Simulation summary

monoclinic BeZn<sub>2</sub>TeSe<sub>2</sub> (space group Cm) was studied in PBE0+SOC, where its calculated band gap equals 2.80 eV.
Within DFT-PBEsol, BaMg2Ag2Ga2 (space group R-3m) is found to have a calculated band gap of 0.00 eV.
the rhombohedral Au<sub>2</sub>SnSb (11-20) surface (space group R-3m) (14.2 Å thick) was studied in DFT-HSE06, where its calculated band gap equals 0.00 eV.
Within DFT-HSE06, the orthorhombic CoSn<sub>4</sub> (110) surface (space group Ccce) (5.4 Å thick) is found to have a calculated band gap of 0.00 eV.
Within DFT-HSE06, monoclinic Na<sub>5</sub>AgAs<sub>2</sub>S<sub>8</sub> (space group Pm) is found to have a calculated band gap of 2.90 eV.
Within DFT-HSE06, the orthorhombic Hg<sub>3</sub>STe<sub>2</sub> (010) surface (space group Cmc2<sub>1</sub>) (11.5 Å thick) is found to have a calculated band gap of 1.12 eV.
Within LC-ωPBE, monoclinic ordered ZnS0.25Te0.25Se0.5 (space group Pm, #6) is found to have a calculated band gap of 6.64 eV.
the trigonal Ti<sub>3</sub>Pt<sub>2</sub>NiGe<sub>3</sub> (11-20) surface (space group P3m1) (8.2 Å thick) was studied in DFT-HSE06, where its calculated band gap equals 0.33 eV.
the tetragonal SrMg<sub>2</sub>Y (110) surface (space group P4/mmm) (5.6 Å thick) was studied in DFT-PBEsol, where its calculated band gap equals 0.00 eV.
triclinic TaP<sub>2</sub> (tantalum diphosphide) (space group P-1) was studied in DFT-HSE06, where its calculated band gap equals 0.00 eV.
Within DFT-PBEsol, a (001) film of ZrIr2Si (about 10 Å thick (on the ordered crystal's own axes), with Co for the outermost Ir) is found to have a calculated band gap of 0.00 eV.
orthorhombic La<sub>4</sub>Ga<sub>3</sub>Tl (space group Pmm2) was studied in vdW-DF-cx, where its calculated band gap equals 0.00 eV.
The (100) surface of Pt4Si (space group P4/nmm) (3.9 Å film) was studied in DFT-HSE06, where its calculated band gap equals 0.00 eV.
Within r²SCAN+D3(BJ), a two-dimensional structure of monoclinic Mo<sub>4</sub>S<sub>5</sub>Se<sub>2</sub>Te (space group Pm) (thickness of 3 layers) is found to have a calculated band gap of 0.42 eV.
orthorhombic Ag<sub>2</sub>PdO<sub>2</sub> (space group Immm) was studied in DFT-HSE06, where its calculated band gap equals 1.13 eV.
A two-dimensional structure of monoclinic CrMnSe<sub>4</sub> (space group P2/m) (thickness of 2 layers) was studied in HISS, where its calculated band gap equals 0.00 eV.